Computed values

YGa2AlP4 [Pm] by GGA-PBEsol → mean distance from the P site to its first shell of neighbours 2.443 Å